hydrolysis of the Ge–O bond of Ge(OH)F2-OSiH3 (a cluster model of SiGe oxide) in aqueous solution, neat H₂O, 3 added explicit H₂O, associative route other than the lowest-lying one located by PBE0-D3(BJ)/SMD//B3LYP-D4 (remark: this method missed its lab check; rough, as a constrained structure stands in for a saddle) → largest free energy barrier at 25 °C measured from the reactants or any preceding minimum 29.2 kJ/mol
Ge, pair made of a Ga substitutional and a Sb substitutional, charge-state-specific ground-state geometry by DD-r²SCAN → defect relaxation volume for q = 0 11.8 Å3, biaxial strain coefficient of the formation energy, (001) plane, tensile strain positive, charge state q = 0 -71 meV/%, dE_f/dε for uniaxial stress ∥ [110] (ε > 0 in tension, q = 0, min. over orientations) -35 meV/%, rate of change of the formation energy with uniaxial-stress tensile strain along [110], q = 0, highest value over orientations -34 meV/%
CdF2 (111), top Cd atom (originally bonded to 7 F) carrying 1 OCH3 (the surface has 1 F fewer), surface unit cell of 1.50 nm² by r²SCAN+rVV10 (remark: a state may be metastable) → q_Bader(Cd) 1.49 e, net Bader charge of all ligands -0.63 e, outward displacement of the Cd atom 0.00 angstrom, smallest bond length linking the cadmium atom to the surface 2.32 angstrom, number of unbroken bonds between the Cd atom and the surface 6
4-atom Zn cluster on a free-standing MoS2 monolayer with 1/16 of the top-layer S atoms removed, minimum-energy surface-parallel geometry by r²SCAN+rVV10 (remark: the flat form isn't level) → r_min(Zn-Zn) within the cluster 2.43 angstrom, closest contact with a surface S atom 2.61 angstrom, Q_Bader of the cluster 0.84 e, net Hirshfeld spin moment of the cluster 0.2 μ_B, adhesion energy of the cluster to the support, without cluster relaxation energy (positive = attractive) 3.21 eV
polar orthorhombic (Pca21) ZrO2 with Ba on 3.12% of the cation sites and Mo on 3.12% of the cation sites, at zero stress, one Zr30BaMoO64 SQS realization, spatially uniform switching, roles of polar and spacer layers exchanged by DFT-PBEsol (remark: the same calculation in r2SCAN+rVV10 missed its lab check; real films switch at far lower fields) → homogeneous-switching coercive field from the path's steepest slope, forward 6.8 MV/cm, backward intrinsic coercive field (maximum-slope estimate from the switching path) 7.2 MV/cm
Si(100)-(2×1), with one H on each dimer atom, etch step (*Si)2(*SiH)SiH + OH(g) → (*Si)2(*SiH)Si• + H2O(g) (OH• taking H), 1.18 nm² cell by RPBE//r²SCAN+rVV10 (remark: r2SCAN+rVV10 missed its lab check on barriers; no saddle was found; semilocal DFT tends to lower or remove radicals' barriers) → effective activation energy E_a,eff (largest rise from any state to any subsequent state, desorption included) 0.00 eV
molybdenum silicide (MoSi2) (I4/mmm), interstitial Cl (Cl_i) diffusion, Cl replacing and ejecting Si, highest-energy saddle for (001) in-plane diffusion, first shell 3 Si + 3 Mo, host Si atoms displaced from lattice sites by DFT-r2SCAN → d_min(Cl-Si) 2.16 angstrom, d_min(Cl-Mo) 2.45 angstrom, off-centre distance of chlorine from the closest ideal silicon site (vacated) 0.40 angstrom
the second transition state in the aqueous cleavage of the Si-C bond of Si(OH)3-CH3 (a cluster model of a low-k organosilicate) by acid hydrolysis with H3O⁺, 1 further explicit water, etchant at 1 mol/L, dissociative path; at this point: H transfer by ωB97M-V/SMD//B3LYP-D4 → Si-C WBO (bond to leaving group) 0.03, IAO charge on the central Si atom 1.98 e, IAO charge on the leaving C -0.68 e